Computed values

clean (0001) facet of Ru, reaction Ru(dmbd)(CO)3 → Ru(dmbd)(CO)2* + CO* (Ru(dmbd)(CO)3 = tricarbonyl(2,3-dimethylbutadiene)ruthenium) at a full inhibitor layer of pyridine (bound by pyridine → pyridine*; 2.5 per nm²), less one molecule per cell,, cell footprint 1.57 nm², gas pressure set to 10 Pa
functional: transition-state theory on optB88-vdW//r2SCAN+rVV10
remark: not checked against measurements; an unconfirmed saddle; with estimated vibrations
log10 of the net rate per site in s⁻¹, ignoring competing reactions (150 °C): 4.2
log10 of the net rate per site in s⁻¹, ignoring competing reactions (250 °C): 4.1
log10 of the net rate per site in s⁻¹, ignoring competing reactions (350 °C): 3.8

freestanding corundum-type Ga2O3 (α phase, R-3c) nanosheet with (10-10) faces and a thickness of 7 cation layers, indices in the a, b, c = 5.0, 5.0, 13.4 Å setting, adsorbate-free
functional: r2SCAN+rVV10
remark: not checked against measurements; the k-mesh can miss a band edge
ionisation energy (mean of both faces): 7.20 eV
electron affinity (mean of both faces): 4.78 eV
theoretical band gap (counting any surface states): 2.43 eV

gaseous ZrF4(AsH3)⁺, doublet, in loosely held pieces, cation of: (arsine)tetrafluorozirconium
functional: ωB97X-D3(BJ)
Hirshfeld charge on the Zr atom: 1.12 e
Hirshfeld charge on each F atom: -0.23 e
Hirshfeld spin population on the Zr atom: 0.01
lowest Hirshfeld spin population on one F atom: 0.00
highest Hirshfeld spin population on one F atom: 0.07

hydroxylated m-ZrO2(-111) slab carrying 4.5 bridging OH per nm², tetrakis(dimethylamido)hafnium adsorbed on a full inhibitor layer of butanal (bound by butanal + H* → C4H9O*; 3.0 per nm²), less one molecule per cell,, 1.33 nm² surface unit cell
functional: transition-state theory on rev-vdW-DF2//r2SCAN+rVV10
remark: not checked against measurements; with estimated vibrations
Arrhenius activation energy of molecular desorption (250 °C): 1.42 eV
log10 of the rate constant of molecular desorption in s⁻¹ (150 °C): 8.3
log10 of the rate constant of molecular desorption in s⁻¹ (250 °C): 11.5

P substituting for Ru at the metastable form of the coincidence interface of RuAl(110) with O-terminated α-quartz SiO2(0001), most stable site, one solute atom per 1.26 nm², matched at 10:6 surface cells, rotated by 0°, SiO2 strained by 1.1% and -1%
functional: r²SCAN
remark: an idealized interface, with no sites tried inside the SiO2; the partner has distorted; the clean interface may be only metastable; the host has moments that may be an artifact; the interface was relaxed in a higher electronic state
shortest P-Ru distance from the solute: 2.28 Å
shortest P-Al distance from the solute: 2.67 Å
shortest P-O distance from the solute: 2.92 Å
Bader charge of the P solute: -0.33 e
Voronoi volume of the P solute: 16.6 Å³

wurtzite-type AlN containing Hf at 18.8% of cation sites and charge-balancing cation vacancies at 6.25% of cation sites, cell and ions relaxed to zero stress, single Al36Hf9N48 SQS cell
functional: HSE06
static permittivity perpendicular to c (at fixed strain): 8.86
static permittivity along c (at fixed strain): 15.37

process ReO3F(g) + e⁻ → ReO3(g) + F⁺(g) + 2e⁻
functional: PBE0-D3(BJ)//ωB97X-D3(BJ)
remark: not checked against measurements
thermochemical threshold energy at 0 K: 22.81 eV

SiH2(NEt2)2 adsorbed on bare bixbyite Y2O3(111), coverage 0.52 per nm², intact
functional: r2SCAN+rVV10
deformation energy of the surface: 0.48 eV
deformation energy of the adsorbate: 2.00 eV
interaction energy of the deformed adsorbate and surface: -4.86 eV
nonlocal dispersion term of the adsorption energy: -0.76 eV

θ-copper dialuminide (I4/mcm, tetragonal), iron at the aluminum position (FeAl)
functional: PBEsol
remark: not checked against measurements
lowest principal value of the elastic dipole (positive if it expands the crystal): -6.8 eV
middle principal value of the elastic dipole (positive if it expands the crystal): -3.7 eV
highest principal value of the elastic dipole (positive if it expands the crystal): -2.5 eV

rhombohedral Y3Pd2 (R-3, rhombohedral), r²SCAN geometry
functional: LAK + Boltzmann transport with a constant mean free path
remark: not checked against measurements; a lower, magnetic state may exist
transverse orbital magnetoresistance Δρ/ρ (averaged over three axes, with field times mean free path at 100 T nm): 5.1 %
transverse orbital magnetoresistance Δρ/ρ (averaged over three axes, with field times mean free path at 1000 T nm): 100 %
longitudinal orbital magnetoresistance Δρ/ρ (averaged over three axes, with field times mean free path at 100 T nm): 3.1 %
longitudinal orbital magnetoresistance Δρ/ρ (averaged over three axes, with field times mean free path at 1000 T nm): 51 %

wurtzite CdSe (P63mc), Cu on Cd's site
functional: r2SCAN+rVV10
distance from the Cu atom to its nearest neighbour, Se (charge 0): 2.43 Å
displacement of the Cu atom from the lattice site (charge 0): 0.03 Å

the gas-phase dissociation Se(SH)⁺ → Se⁺ + SH
functional: ωB97M-V//ωB97X-D3(BJ)
remark: not checked against measurements; a ground state's spin is unsure
dissociation energy at 0 K: 3.31 eV

uncovered (110) face of molybdenum, C atom (in C10H14CuO4; bonded to O and 2 C, and to Mo of the surface; one of 2 alike) of the adsorbed product of the step Cu(acac)2 → Cu(acac)* + acac*, θ = 0.89 nm⁻²
functional: PBEsol ΔSCF on r2SCAN+rVV10 geometries
remark: its lab check passed, but had no case like this; the product may have lower forms
core-level C 1s binding energy (from the Fermi level, calibrated to one measured line): 286.09 eV

Si (elemental silicon), interstitial arsenic atom (As_i), q = +1, n_def = 1 × 10²⁰ cm⁻³, no scattering by free carriers
functional: r2SCAN + T-matrix and Boltzmann transport
remark: this method missed its lab check on dopants that give free carriers
mean phonon-defect scattering rate from the force-constant change alone (1 THz): 0.39 ns⁻¹
mean phonon-defect scattering rate from the force-constant change alone (1.5 THz): 2.7 ns⁻¹
mean phonon-defect scattering rate from the force-constant change alone (2 THz): 16 ns⁻¹
mean phonon-defect scattering rate from the force-constant change alone (3 THz): 200 ns⁻¹
mean phonon-defect scattering rate from the force-constant change alone (4 THz): 140 ns⁻¹
mean phonon-defect scattering rate from the force-constant change alone (6 THz): 140 ns⁻¹

gas-phase dissociative electron attachment e⁻ + AlH2(nPr) → AlH2 + nPr⁻
functional: r2SCAN-D4//ωB97X-D3(BJ)
remark: not checked against measurements
thermochemical threshold energy at 0 K: 3.18 eV

amorphous Al2O3 with 7.2×10¹⁴ OH/cm², reaction Hthd → thd* + H* (by O-H scission; Hthd = 2,2,6,6-tetramethyl-3,5-heptanedione (enol)), 2.22 nm² surface unit cell
functional: optB88-vdW//r2SCAN+rVV10
remark: r2SCAN+rVV10 missed its lab check on barriers; one patch of a glass that a learned potential made; the slab has a lower form
activation barrier (from the adsorbed state): 0.90 eV
transition-state energy (relative to the separated reactants): -0.73 eV

uncovered (111) face of iridium, C atom (bonded to H and 2 C, and to Ir of the surface; C-C 1.43 to 1.48 Å, C-surface Ir 2.28 Å) of intact adsorbed CpH, θ = 0.98 nm⁻²
functional: PBEsol ΔSCF on r2SCAN+rVV10 geometries
remark: its lab check passed, but had no case like this
core-level C 1s binding energy (from the Fermi level, calibrated to one measured line): 284.27 eV

wurtzite AlN alloyed with Zn and Ge at 8.33% and 8.33% of the cation sites, respectively, cell and ions relaxed to zero stress, single Al40Zn4Ge4N48 SQS cell
functional: r2SCAN+rVV10
density: 3.779 g/cm³
effective polar phonon frequency (perpendicular to c): 647 cm-1
effective polar phonon frequency (along c): 597 cm-1

dissociative attachment process e + CH2Br2 → Br + CH2Br⁻ in the gas phase
functional: B2GP-PLYP-D3(BJ)//ωB97X-D3(BJ)
remark: not checked against measurements
thermochemical threshold energy at 0 K: 1.88 eV

alpha-quartz silicon(IV) oxide, aluminum at the silicon position neighboring fluorine at the oxygen position (AlSi–FO), charge -1, spin 1/2, about C1 symmetry, nucleus: Al with 3 O at 1.71 to 1.73 Å and 1 F at 1.76 Å, part of the defect, 2.97 Å from the atom with the most spin
functional: HSE06
remark: this charge is never the stable one; the isotropic part lacks core polarization
principal ²⁷Al hyperfine value (smallest in size): 3.86 MHz
principal ²⁷Al hyperfine value (middle in size): 4.09 MHz
principal ²⁷Al hyperfine value (largest in size): 11.5 MHz

Hf0.5Zr0.5O2 in the tetragonal P42/nmc structure with Sc replacing 6.25% of the cations, charge-balanced by vacancies on 1.56% of the O sites, cell and ions relaxed to zero stress, single Hf15Zr15Sc2O63 SQS cell
functional: HSE06
remark: not checked against measurements
theoretical band gap (counting any defect levels): 5.70 eV

V_O defect in amorphous Ga-Zn oxide, Ga/Zn = 5/1, 32 electron-trapping sites sampled, Fermi level at the CBM
functional: HSE06
remark: a learned potential made the glass; not checked against measurements
share of sites whose stable charge is 0: 94 %
share of sites whose stable charge is +2: 6 %

gas-phase reaction BCl2(OtBu) → BCl2(OH) + Me2C=CH2
functional: PBE0-D3(BJ)
remark: not checked against measurements
activation enthalpy at 298 K (one step): 186.5 kJ/mol
activation entropy at 298 K and 1 bar (one step): 28 J/(mol K)

zinc-blende Si0.5Ge0.5, interstitial tungsten atom (W_i), ordered phase of the alloy, minimum-energy defect configuration at each q
functional: HSE06
remark: not checked against measurements
relaxation volume (charge +1, Fermi level at the valence band top): 6.8 Å³
relaxation volume (charge +1, Fermi level at the conduction band bottom): 4.0 Å³
slope of the formation energy with tensile biaxial strain in the (001) plane (charge +1, Fermi level at the valence band top): -47 meV/%
slope of the formation energy with tensile strain under uniaxial stress along [110] (charge +1, Fermi level at the valence band top, minimum over orientations): -25 meV/%
slope of the formation energy with tensile strain under uniaxial stress along [110] (charge +1, Fermi level at the valence band top, maximum over orientations): -20 meV/%

monoclinic hafnium(IV) oxide (P2_1/c, monoclinic), interstitial titanium atom (Ti_i), charge +3, spin 1/2, about C1 symmetry, nucleus: O with 1 Ti at 1.95 Å and 3 Hf at 2.13 to 2.23 Å, 1.95 Å from the atom with the most spin
functional: HSE06
isotropic ¹⁷O hyperfine coupling a: -2.13 MHz
axial ¹⁷O hyperfine coupling b (A∥ = a + 2b): -6.87 MHz
quadrupole coupling eQVzz/h of ¹⁷O: -0.78 MHz
field-gradient asymmetry η: 0.83
net spin on the atom (in its Voronoi cell): 0.044 electrons
net p spin on the atom (in its PAW sphere): 0.021 electrons

reaction SiBrI(g) → SiI(g) + Br(g)
functional: PBE0-D3(BJ)//ωB97X-D3(BJ)
remark: not checked against measurements
bond dissociation energy at 0 K: 3.61 eV

Hf adatom on free-standing single-layer 1H-MoS2 with a 21.8° tilt boundary of 5- and 7-fold rings containing S-S bonds
functional: r2SCAN+rVV10
remark: this method missed its lab check
binding energy (at its deepest site, against the free atom, positive if bound): 8.54 eV
energy relative to bulk Hf (at its deepest site): -1.86 eV
energy relative to an adatom on the pristine sheet (at its deepest site): -5.74 eV

a-InGaZnO (In:Ga:Zn = 10:1:1), In atom (neighbours O at 2.04, 2.06, 2.07, 2.21 and 2.23 Å; nearest metal In at 3.08 Å; 4.57 Å from the defect) at an O vacancy (charge +1; the missing O was bonded to 3 In; nearest metals In at 1.7 Å, In at 2.2 Å, In at 2.3 Å, In at 3.2 Å and In at 3.6 Å)
functional: HSE06 on r2SCAN geometries
remark: not checked against measurements; a learned potential made the glass; this method's Ga and In couplings were 30 to 70% too small in two measured radicals; the isotropic part lacks core polarization; this form is never the stable one in HSE06
isotropic ¹¹⁵In hyperfine coupling: 49.0 MHz
principal ¹¹⁵In hyperfine value (smallest in size): 45.3 MHz
principal ¹¹⁵In hyperfine value (middle in size): 45.8 MHz
principal ¹¹⁵In hyperfine value (largest in size): 55.8 MHz

w-GaN with mutually compensating cation and nitrogen vacancies (2.08% and 2.08% of the respective sublattices), σ = 0, Ga47N47 supercell, monodomain
functional: HSE06
remark: not checked against measurements
piezoelectric constant d33: 2.9 pm/V
piezoelectric constant d31: -1.6 pm/V
piezoelectric constant d15: -3.2 pm/V
piezoelectric constant d33,f of a clamped film (along c): 2.09 pm/V

rhombohedral yttrium oxide fluoride, interstitial nitrogen atom (N_i)
functional: HSE06
remark: a lower state may be missing; the guest may have taken a host atom's site; a further charge may be stable; this method missed its lab check
lowest stable charge: -3 e

gas-phase reaction SiF3(NHEt) → SiHF3 + HN=CHMe
functional: transition-state theory on PBE0-D3(BJ)
remark: not checked against measurements
log10 of the high-pressure rate constant in s⁻¹ (200 °C): -20.1
log10 of the high-pressure rate constant in s⁻¹ (300 °C): -14.4
log10 of the high-pressure rate constant in s⁻¹ (400 °C): -10.3

reaction MoFCl4(g) + e⁻ → MoCl4⁺(g) + F⁻(g) + e⁻
functional: PBE0-D3(BJ)//ωB97X-D3(BJ)
remark: not checked against measurements
thermochemical threshold energy at 0 K: 8.81 eV